DFT results

face-centered cubic elemental rhodium, (110)-plane biaxial strain: +2%, cell clamped out of plane | GFN1-xTB (tight binding) | strain energy: 16.94 meV/atom | avg. in-plane stress (+ = tension): 7.701 GPa
Sr$_2$HfNiO$_6$ (space group P4/mmm, no. 123), under biaxial strain of -2.25% in the (110) plane | PET-OMat-S (machine-learned potential) | strain energy: 11.11 meV/atom | avg. in-plane stress (+ = tension): -6.329 GPa